With transition-state theory on rev-vdW-DF2//r2SCAN+rVV10, we obtain for the reaction AsH3 → AsH2* + H* (with the H going to the surface's O) on amorphous Al2O3 surface with an OH density of 7.2 nm⁻² (1.11 nm² cell, gas at 10 Pa) (remark: this method missed its lab check on sticking probabilities; a lower path may exist; one patch of a glass that a learned potential made; the product can fall back, so it assumes a further step that takes 1 s; the slab has a lower form) a log₁₀ of the net reaction rate per surface site (s⁻¹) at 150 °C, side reactions ignored of -13.4, a log₁₀ of the net reaction rate per surface site (s⁻¹) at 250 °C, side reactions ignored of -13.0, a log₁₀ of the net reaction rate per surface site (s⁻¹) at 350 °C, side reactions ignored of -12.7 and a log₁₀ of the net reaction rate per surface site (s⁻¹) at 450 °C, side reactions ignored of -12.4.
With transition-state theory on rev-vdW-DF2//r2SCAN+rVV10, we obtain for the reaction HfCp(NMe2)3 → C11H22HfN3* + H* (by C-H scission; HfCp(NMe2)3 = (cyclopentadienyl)tris(dimethylamido)hafnium) at a full inhibitor layer of (dimethylamino)trimethylsilane (bound by SiMe3(NMe2) → SiC5H14N* + ½ H2; 1.9 per nm²), less one molecule per cell, on clean ruthenium (0001) surface (1.57 nm² cell, gas at 10 Pa) (remark: not checked against measurements; assumes that the H is carried off; with estimated vibrations) a log₁₀ of the net reaction rate per surface site (s⁻¹) at 150 °C, side reactions ignored of 4.1, a log₁₀ of the net reaction rate per surface site (s⁻¹) at 250 °C, side reactions ignored of 4.1 and a log₁₀ of the net reaction rate per surface site (s⁻¹) at 350 °C, side reactions ignored of 3.9.
Calculations on the reaction MoCl5 → MoCl4* + Cl* at a full inhibitor layer of ethanethiol (bound by EtSH → C2H5S* + ½ H2; 5.9 per nm²), less one molecule per cell, on bare Mo(110) (1.54 nm² cell, gas at 10 Pa) with transition-state theory on r2SCAN+rVV10 (remark: not checked against measurements; an unconfirmed saddle; the inhibitors move aside, over an unknown barrier; the product can fall back, so it assumes a further step that takes 1 s; with estimated vibrations) yield a log₁₀ of the net reaction rate per surface site (s⁻¹) at 250 °C, side reactions ignored of 1.4, a log₁₀ of the net reaction rate per surface site (s⁻¹) at 400 °C, side reactions ignored of 1.1 and a log₁₀ of the net reaction rate per surface site (s⁻¹) at 550 °C, side reactions ignored of 0.9.
With transition-state theory on optB88-vdW//r2SCAN+rVV10, we obtain for the reaction [C5H9O2]* + Ru(EtCp)2 → EtCp* + [C5H9O2]Ru(EtCp) (Ru(EtCp)2 = bis(ethylcyclopentadienyl)ruthenium) at a full inhibitor layer of pivalic acid (bound by tBuCOOH + OH* → C5H9O2* + H2O; 0.7 per nm²) on methylated a-SiO2 (SiOCH model) with 2.8 Si-CH3 and 1.4 OH per nm² (1.45 nm² cell, gas at 10 Pa) (remark: not checked against measurements; a higher saddle may lie on the way; from a constrained structure, not a true saddle; one patch of a glass that a learned potential made; the slab may have a lower form; with estimated vibrations) a log₁₀ of the net reaction rate per surface site (s⁻¹) at 150 °C, side reactions ignored of -39.2, a log₁₀ of the net reaction rate per surface site (s⁻¹) at 250 °C, side reactions ignored of -31.9 and a log₁₀ of the net reaction rate per surface site (s⁻¹) at 350 °C, side reactions ignored of -27.0.
Calculations on the reaction Hf(NO3)4 → Hf(NO3)3* + NO3* on amorphous HfO2 surface with an OH density of 6.7 nm⁻² (1.19 nm² cell, gas at 10 Pa) with transition-state theory on ωB97M-V//r2SCAN+rVV10 (remark: r2SCAN+rVV10 missed its lab check on sticking probabilities; a higher saddle may lie on the way; a lower, reacted state exists; one patch of a glass that a learned potential made; the product can fall back, so it assumes a further step that takes 1 s) yield a log₁₀ of the net reaction rate per surface site (s⁻¹) at 150 °C, side reactions ignored of 3.9, a log₁₀ of the net reaction rate per surface site (s⁻¹) at 250 °C, side reactions ignored of 3.5, a log₁₀ of the net reaction rate per surface site (s⁻¹) at 350 °C, side reactions ignored of 3.1 and a log₁₀ of the net reaction rate per surface site (s⁻¹) at 450 °C, side reactions ignored of 2.7.
Calculations on the reaction HfCl4 → HfCl3* + Cl* at a full inhibitor layer of (dimethylamino)trimethylsilane (bound by SiMe3(NMe2) + H* → SiC3H9* + C2H7N; 2.8 per nm²) on Cu2O(100) with 5.6 bridging OH per nm² (a model of copper's native oxide) (1.43 nm² cell, gas at 10 Pa) with transition-state theory on HSE06-D3(BJ)//r2SCAN+rVV10 (remark: not checked against measurements; a product has no bond to the surface, and might desorb; a surface atom is drawn up, over an unknown barrier; with estimated vibrations) yield a log₁₀ of the net reaction rate per surface site (s⁻¹) at 150 °C, side reactions ignored of -9.3, a log₁₀ of the net reaction rate per surface site (s⁻¹) at 250 °C, side reactions ignored of -7.8 and a log₁₀ of the net reaction rate per surface site (s⁻¹) at 350 °C, side reactions ignored of -6.8.
Calculations on the reaction HfCp(NMe2)3 → C11H22HfN3* + H* (by C-H scission; HfCp(NMe2)3 = (cyclopentadienyl)tris(dimethylamido)hafnium) at a full inhibitor layer of acetylacetone (enol) (bound by Hacac → C5H7O2* + ½ H2; 2.7 per nm²) on clean copper (111) surface (1.48 nm² cell, gas at 10 Pa) with transition-state theory on r2SCAN+rVV10 (remark: not checked against measurements; a product has no bond to the surface, and might desorb; assumes that the H is carried off; the inhibitors move aside, over an unknown barrier; with estimated vibrations) yield a log₁₀ of the net reaction rate per surface site (s⁻¹) at 150 °C, side reactions ignored of -10.1, a log₁₀ of the net reaction rate per surface site (s⁻¹) at 250 °C, side reactions ignored of -8.7 and a log₁₀ of the net reaction rate per surface site (s⁻¹) at 350 °C, side reactions ignored of -7.7.
Calculations on the reaction PH3 → PH2* + H* (opening one of the surface's Si-Si bonds) on (110)-oriented silicon terminated with one hydrogen per topmost surface atom (1.25 nm² cell, gas at 10 Pa) with transition-state theory on HSE06-D3(BJ)//r2SCAN+rVV10 (remark: r2SCAN+rVV10 missed its lab check on sticking probabilities; the product can fall back, so it assumes a further step that takes 1 s) yield a log₁₀ of the net reaction rate per surface site (s⁻¹) at 150 °C, side reactions ignored of -17.6, a log₁₀ of the net reaction rate per surface site (s⁻¹) at 250 °C, side reactions ignored of -14.0, a log₁₀ of the net reaction rate per surface site (s⁻¹) at 350 °C, side reactions ignored of -13.2 and a log₁₀ of the net reaction rate per surface site (s⁻¹) at 450 °C, side reactions ignored of -12.8.
Calculations on the reaction SiH3(NiPr2) → SiH2(NiPr2)* + H* (SiH3(NiPr2) = (diisopropylamino)silane) on bare W(110) (1.13 nm² cell, gas at 10 Pa) with transition-state theory on optB88-vdW//r2SCAN+rVV10 (remark: r2SCAN+rVV10 missed its lab check on sticking probabilities; an upper limit; no saddle was found; other bonds change too) yield a log₁₀ of the net reaction rate per surface site (s⁻¹) at 150 °C, side reactions ignored of 4.3, a log₁₀ of the net reaction rate per surface site (s⁻¹) at 250 °C, side reactions ignored of 4.3, a log₁₀ of the net reaction rate per surface site (s⁻¹) at 350 °C, side reactions ignored of 4.3 and a log₁₀ of the net reaction rate per surface site (s⁻¹) at 450 °C, side reactions ignored of 4.2.
Calculations on the reaction OctSH → C8H17S* + H* (by S-H scission, opening one of the surface's Si-N bonds; OctSH = 1-octanethiol) on amorphous Si3N4 with 4.3 NH2 and 4.3 NH per nm² (2.33 nm² cell, gas at 10 Pa) with transition-state theory on rev-vdW-DF2//r2SCAN+rVV10 (remark: this method missed its lab check on sticking probabilities; its edge-sharing tetrahedra may be unusually reactive; one patch of a glass that a learned potential made; the product can fall back, so it assumes a further step that takes 1 s; the slab has a lower form; with estimated vibrations) yield a log₁₀ of the net reaction rate per surface site (s⁻¹) at 150 °C, side reactions ignored of -10.4, a log₁₀ of the net reaction rate per surface site (s⁻¹) at 250 °C, side reactions ignored of -11.5, a log₁₀ of the net reaction rate per surface site (s⁻¹) at 350 °C, side reactions ignored of -12.3 and a log₁₀ of the net reaction rate per surface site (s⁻¹) at 450 °C, side reactions ignored of -12.9.
Calculations on the reaction Ru(tmm)(CO)3 → Ru(tmm)(CO)2* + CO* (Ru(tmm)(CO)3 = tricarbonyl(trimethylenemethane)ruthenium) at a full inhibitor layer of pyrrole (bound by pyrrole → C4H4N* + ½ H2; 3.9 per nm²) on clean (100) surface of TiN (1.78 nm² cell, gas at 10 Pa) with transition-state theory on r2SCAN+rVV10 (remark: not checked against measurements; from a constrained structure, not a true saddle; the inhibitors move aside, over an unknown barrier; the product can fall back, so it assumes a further step that takes 1 s; with estimated vibrations) yield a log₁₀ of the net reaction rate per surface site (s⁻¹) at 150 °C, side reactions ignored of -19.9, a log₁₀ of the net reaction rate per surface site (s⁻¹) at 250 °C, side reactions ignored of -18.7 and a log₁₀ of the net reaction rate per surface site (s⁻¹) at 350 °C, side reactions ignored of -17.8.
With transition-state theory on rev-vdW-DF2//r2SCAN+rVV10, we obtain for the reaction HfI4 → HfI3* + I* on amorphous Ta2O5 with 4.7 OH per nm² (1.27 nm² cell, gas at 10 Pa) (remark: this method missed its lab check on sticking probabilities; a lower path may exist; includes a surface proton's move; one patch of a glass that a learned potential made; the product can fall back, so it assumes a further step that takes 1 s; the saddle covers only part of the step; the slab has a lower form; with estimated vibrations) a log₁₀ of the net reaction rate per surface site (s⁻¹) at 150 °C, side reactions ignored of -7.3, a log₁₀ of the net reaction rate per surface site (s⁻¹) at 250 °C, side reactions ignored of -6.2, a log₁₀ of the net reaction rate per surface site (s⁻¹) at 350 °C, side reactions ignored of -5.4 and a log₁₀ of the net reaction rate per surface site (s⁻¹) at 450 °C, side reactions ignored of -5.0.